First-principles data

crystal & case & functional & remark & total energy minus that of 0.667 rutile TiO2 and 0.333 rutile GeO2 combined [meV per formula unit] \\
\hline
a (110) superlattice of rutile TiO2 and GeO2 & 2 and 1 cation planes in turn, stress-free & DFT-LDA & not checked against measurements & 21.5 \\